Calculations on neutral antisite Pt on the Al sublattice in Al4Pt4Sr3 (I-42m) (33-site supercell) with r2SCAN meta-GGA yield an average outward relaxation of the first-neighbor shell around the defect of 0.023 Å and a maximum atomic displacement in the host lattice of 0.264 Å. Calculations on neutral antisite Te on the Se sublattice (site 1 of 2) in MoSeTe (P-3m1) (36-site supercell) with r2SCAN+rVV10 yield an average outward relaxation of the first-neighbor shell around the defect of 0.079 Å and a maximum atomic displacement in the host lattice of 0.086 Å. With r2SCAN meta-GGA, we obtain for a neutral vacant Nb site (site 2 of 2) in GaNb4C2 (R-3m) (28-site supercell) an average outward relaxation of the first-neighbor shell around the defect of 0.043 Å and a maximum atomic displacement in the host lattice of 0.089 Å. Calculations on neutral antisite N on the C sublattice in CoLiCs2C6N6 (Fm-3m) (32-site supercell) with r2SCAN meta-GGA yield an average outward relaxation of the first-neighbor shell around the defect of 0.336 Å and a maximum atomic displacement in the host lattice of 0.822 Å.